Simulation summary

hexagonal La2O3 (space group P-3m1), F on O's site next to N on O's site, charge 0, on the O site with 6 La at 2.73 Å and the O site with 4 La at 2.37 to 2.45 Å / r2SCAN (remark: such values missed their lab check, which had only other elements) / initial-state La 3d BE shift vs. pristine bulk (one atom, 6.6 Å from defect center): 0.11 eV